Zr(NEtMe)4 adsorbed on Si0.5Ge0.5(100)-(2×1), with one H on each dimer atom, coverage 0.41 per nm², intact | r2SCAN+rVV10 (remark: not checked against measurements; one random arrangement of the alloy) | adsorption energy (negative if bound) -0.75 eV